First-principles data

crystal & space group & system & theory & result \\
\hline
Ru$_{2}$Si & Pnma & - & DFT (r2SCAN) & DOS near E$_{F}$ (about ±0.4 eV) 0.742 states/eV per atom \\
tetragonal HfO$_{2}$ & - & Fe$_\text{Hf}$, substituted fraction x = 1/16 & DFT-PBEsol & net spin magnetic moment per cell 4 Bohr magnetons; highest spin magnetic moment among all atomic sites 2.986 Bohr magnetons \\